{"formula": "Zn3Al2Te6", "sg": "R3", "xc": "perturbation theory (r²SCAN)", "electronic dielectric constant supplied to AMSET": 7.4}
{"formula": "CuZnPS4", "sg": "I-4", "case": "temperature: 300, carriers: holes, doping: 19", "xc": "r²SCAN", "electronic dielectric constant supplied to AMSET": 6.2, "εs (AMSET input)": 8.5, "ħω_po [meV]": 31, "longitudinal modulus CL as entered in AMSET [GPa]": 89}